Simulation summary

Sn2Ge9Si [P3m1] / hybrid DFT (HSE06) / enthalpy of formation 0.06 eV atom⁻¹
ZnAlBO4 [I-4] / hybrid DFT (HSE06) / enthalpy of formation -2.52 eV atom⁻¹